r²SCAN+rVV10 run on CaInBi2 [P4/mmm, no. 123] finished: minimum Ca–Bi interatomic distance = 3.41 Å, minimum In–Bi interatomic distance = 3.41 Å
r²SCAN+U run on NiV(BO3)2 [P-1] finished: minimum B–O interatomic distance = 1.37 Å, minimum V–O interatomic distance = 1.93 Å, minimum Ni–O interatomic distance = 2.07 Å